First-principles data

We ran r2SCAN on hexagonal WC (partner: Ni(001)) and found that its r²SCAN adhesion energy per unit area on nickel (001) is 4.97 J m⁻².
When W2ReC3 (tungsten rhenium carbide) (P-6m2) (partner: Ni(001)) is calculated with r2SCAN, the r²SCAN adhesion energy per unit area on nickel (001) is 4.12 J m⁻².